Calculated properties

With AM05, we obtain for Co2PtNi3 (P3m1) (-2.4% biaxial strain in the (0001) plane) a calculated band gap of 0.0 eV. With MS0, we obtain for Mo2IrGe2 (P4/mbm) (remark: doubtful: it includes the strain energy of another functional's geometry) a formation enthalpy of 0.0 eV/atom. Calculations on orthorhombic ordered Cd$_{0.8}$Zn$_{0.2}$S$_{0.8}$Te$_{0.2}$ (Imm2) with GGA-PBEsol (remark: without LO-TO splitting) yield a highest optical phonon frequency at Γ of 284 1/cm. With mBEEF, we obtain for SbSe2 (P-3m1) (remark: doubtful: it includes the strain energy of another functional's geometry) an energy per atom referenced to the C2/m structure of 69.37 meV/atom.